Formula & Symmetry & Functional & Computed band gap E$_g$ [eV] \\
\hline
cubic CuIn$_2$ & Fm-3m, cubic & HISS & 0.00 \\